DFT results

| Formula | Theory | Remark | Result |
|---|---|---|---|
| CCO* dissociation into CO* and C* on Mo(110) | harmonic transition-state theory on optB88-vdW//rev-vdW-DF2 | the same calculation in rev-vdW-DF2 missed its lab check on barriers | log10 of the forward rate constant in s⁻¹ (200 °C) 5.4; log10 of the forward rate constant in s⁻¹ (300 °C) 6.9; log10 of the forward rate constant in s⁻¹ (400 °C) 7.9; log10 of the backward rate constant in s⁻¹ (300 °C, per site at unit coverages) 3.4 |
| surface step CH₃CO* + O* → CH₂CO* + OH* on the (0001) face of ruthenium | harmonic transition-state theory on RPBE//rev-vdW-DF2 | the barrier may be too low, as DFT didn't follow the whole path | log10 of the forward rate constant in s⁻¹ (200 °C, per site at unit coverages) -3.0; log10 of the forward rate constant in s⁻¹ (300 °C, per site at unit coverages) -0.4; log10 of the forward rate constant in s⁻¹ (400 °C, per site at unit coverages) 1.4; log10 of the backward rate constant in s⁻¹ (300 °C, per site at unit coverages) 6.5 |